{"formula": "Cr₃PtN", "sg": "P4̄m2, #115", "case": "(100) slab, outermost layer Cr₂N, subsurface CrPt", "xc": "r²SCAN", "E_vac − E_F [eV]": 4.05}
{"formula": "YScSb", "sg": "P4/nmm", "case": "(101) surface, ending in Y over Y", "xc": "r²SCAN", "E_vac − E_F [eV]": 3.17}
{"formula": "Y4Si3", "sg": "I-43d", "case": "(100) surface, ending in Si over 2 Y", "xc": "r²SCAN", "E_vac − E_F [eV]": 4.15}
{"formula": "LaNi3", "sg": "R-3m", "case": "(01-12) surface, ending in 3 Ni over La", "xc": "r²SCAN", "E_vac − E_F [eV]": 3.35}
{"formula": "CaYAu₂Ga₄", "sg": "Amm2, #38", "case": "(001) slab, outermost layer Au, subsurface 2 Ga and Ca", "xc": "r²SCAN", "E_vac − E_F [eV]": 4.26}
{"formula": "Sc₃IrZn₃Ge₂", "sg": "P6̄2m, #189", "case": "(0001) slab, outermost layer Zn₃Ge₂, subsurface Sc₃Ir", "xc": "r²SCAN", "E_vac − E_F [eV]": 4.73}
{"formula": "Sb", "sg": "Pm3̄m, #221", "case": "(210) slab, outermost layer half a layer of Sb, subsurface Sb", "xc": "r²SCAN+rVV10", "E_vac − E_F [eV]": 4.41, "observed": "Sb (rhombohedral, R-3m): work function 4.6 eV"}
{"formula": "TiW₅", "sg": "Cmmm, #65", "case": "(010) slab, outermost layer TiW, subsurface 2 W", "xc": "r²SCAN", "E_vac − E_F [eV]": 3.86}
{"formula": "MnGaSe₃", "sg": "Pnma, #62", "case": "(102) slab, outermost layer Se, subsurface Se", "xc": "r²SCAN", "E_vac − E_F [eV]": 5.29}
{"formula": "La9Ru4In5", "sg": "I4/mmm", "case": "(101) surface, ending in La over In and Ru", "xc": "r²SCAN", "E_vac − E_F [eV]": 2.50}
{"formula": "CaLaZn₃", "sg": "Cmcm, #63", "case": "(001) slab, outermost layer CaLaZn₃, subsurface CaLaZn₃", "xc": "r²SCAN", "E_vac − E_F [eV]": 3.22}
{"formula": "BaHf2F11", "sg": "Ibam", "case": "(001) surface, ending in half a plane of F over Ba", "xc": "r²SCAN", "remark": "The work function lies outside the usual range, so it may be wrong", "E_vac − E_F [eV]": 8.19}
{"formula": "Nb₅Si₃", "sg": "I4/mcm, #140", "case": "(112) slab, outermost layer Nb, subsurface 2 Nb", "xc": "r²SCAN", "E_vac − E_F [eV]": 3.84}
{"formula": "YMgCu₄", "sg": "F4̄3m, #216", "case": "(111) slab, outermost layer 3 Cu, subsurface Mg", "xc": "r²SCAN", "E_vac − E_F [eV]": 4.17}
{"formula": "InAs₂Se₆", "sg": "C2/c, #15", "case": "(110) slab, outermost layer Se, subsurface As", "xc": "r²SCAN+rVV10", "E_vac − E_F [eV]": 5.16}
{"formula": "ScZrN2", "sg": "P4/mmm", "case": "(100) surface, ending in half a plane of ZrN over ScN", "xc": "r²SCAN", "E_vac − E_F [eV]": 1.95}
{"formula": "Ni₁₉Ge₁₂", "sg": "C2, #5", "case": "(001) slab, outermost layer 3 Ni, subsurface Ni₂Ge₃, 3 Ni, Ni₂Ge₃, 3 Ni and Ni₂Ge₃", "xc": "r²SCAN", "E_vac − E_F [eV]": 4.36}
{"formula": "Mn₂Ni₃Pt₃", "sg": "Pmmm, #47", "case": "(010) slab, outermost layer Ni₂Pt₂, subsurface Mn₂NiPt", "xc": "r²SCAN", "E_vac − E_F [eV]": 4.94}
{"formula": "HoZn₂", "sg": "Imma, #74", "case": "(101) slab, outermost layer 2 Zn, subsurface 2 Zn", "xc": "r²SCAN", "E_vac − E_F [eV]": 3.75}
{"formula": "MgZr₂N", "sg": "R3̄m, #166", "case": "(101̄1) slab, outermost layer Zr, subsurface N", "xc": "r²SCAN", "E_vac − E_F [eV]": 3.27}
{"formula": "ScIr₃B₄", "sg": "P6₃/m, #176", "case": "(112̄0) slab, outermost layer half a layer of B, subsurface Ir", "xc": "r²SCAN", "E_vac − E_F [eV]": 4.81}
{"formula": "Sc₂NiIrAl₄", "sg": "Amm2, #38", "case": "(001) slab, outermost layer Sc, subsurface 2 Al", "xc": "r²SCAN", "E_vac − E_F [eV]": 3.10}
{"formula": "PrNi₂Ge₂", "sg": "I4/mmm, #139", "case": "(101) slab, outermost layer Pr, subsurface Ni", "xc": "r²SCAN", "E_vac − E_F [eV]": 2.23}
{"formula": "B2 SmCd", "case": "(111) slab, outermost layer Sm, subsurface Cd", "xc": "r²SCAN", "E_vac − E_F [eV]": 2.56}
{"formula": "La₂Sc₂O₅", "sg": "Imma, #74", "case": "(101) slab, outermost layer 2 O, subsurface Sc₄O₃", "xc": "r²SCAN", "E_vac − E_F [eV]": 1.84}
{"formula": "CoNi₇", "sg": "P6̄m2, #187", "case": "(0001) slab, outermost layer CoNi₃, subsurface 4 Ni", "xc": "r²SCAN", "E_vac − E_F [eV]": 5.06}
{"formula": "Co2ZnGa", "sg": "I4/mmm", "case": "(101) surface, ending in Zn over Co", "xc": "r²SCAN", "E_vac − E_F [eV]": 4.35}
{"formula": "Ba₃Sc₂TaO₉", "sg": "P3̄m1, #164", "case": "(0001) slab, outermost layer half a layer of Sc, subsurface Ba", "xc": "r²SCAN", "E_vac − E_F [eV]": 3.52}
{"formula": "HgSnSe", "sg": "P3m1", "case": "(01-12) surface, ending in Sn over Se", "xc": "r²SCAN+rVV10", "E_vac − E_F [eV]": 3.88}
{"formula": "Zr₂Ni₂InSb", "sg": "I4̄2d, #122", "case": "(112) slab, outermost layer 2 Zr, subsurface 2 Ni", "xc": "r²SCAN", "E_vac − E_F [eV]": 3.27}
{"formula": "NdPt₂", "sg": "Fd3̄m, #227", "case": "(331) slab, outermost layer Nd, subsurface 3 Pt", "xc": "r²SCAN", "E_vac − E_F [eV]": 3.35}
{"formula": "LiFe₆Ge₄", "sg": "R3̄m, #166", "case": "(101̄1) slab, outermost layer FeGe, subsurface Ge", "xc": "r²SCAN", "E_vac − E_F [eV]": 4.58}